Simulation summary

compound & system & theory & remark & overall reaction energy per removed atom [eV] \\
\hline
fluorinated m-ZrO2(-111) with 18.0 F/nm² & reaction Zr* + 4 F* + NH3(g) → Zr vacancy + ZrF3(NH2)(g) + HF(g) at a top Zr atom (originally bonded to 6 F; already out on the surface, 6.4 Å from its lattice site), on a reconstructed surface, cell area 1.33 nm² & HSE06-D3(BJ)//r2SCAN+rVV10 & r2SCAN+rVV10 missed its lab check on which materials etch; the surface has many rebuilt forms, and lower ones may exist; the surface is metastable, as it has a lower form & 3.64 \\